DFT results

Cd2SeTe2Zn [Cmc21, #36] | G0W0 from r2SCAN (with r2SCAN's spin-orbit coupling added) | theoretical G₀W₀+SOC gap difference Eg(direct) − Eg(fundamental): 0.00 eV
CdGeIn2N4 [I-42m, #121] | G0W0 from r2SCAN (with r2SCAN's spin-orbit coupling added) | theoretical G₀W₀+SOC gap difference Eg(direct) − Eg(fundamental): 0.00 eV